crystal, case, functional, remark, binding energy E_b of the oxygen 1s level with respect to the vacuum level of the surface without adsorbates (calibrated to one measured line) [eV], ΔBE(O 1s) vs. the substrate peak [eV]
α-cristobalite SiO2(101) with 4.9 single silanols per nm², "O atom (in C2H6GaO3; bonded to O and Ga; accepting an H bond from O) of the adsorbed product of the step O-GaMe2* + O3 → O-GaMe(OOOMe)* (earlier: GaMe3 binds at O-H and loses Me as CH4), coverage 0.61 per nm²", PBEsol ΔSCF on r²SCAN+rVV10 geometries, "its lab check passed, but had no case like this; the product may have lower forms", 537.83, -0.11
hydroxyl-covered monoclinic HfO2(001) with a bridging OH density of 7.6 × 10¹⁴ cm⁻², "surface O atom (bonded to H and 2 Hf; accepting an H bond from O; 0.2 Å below the adsorbate-free surface's top heavy atom) beside reacted HCl (split into Cl (on Hf) and H (on O)), adsorbed at an areal density of 0.95/nm²", HSE06 ΔSCF on r²SCAN+rVV10 geometries, "its lab check passed, but had no case like this; other products may be lower", 537.06, 1.75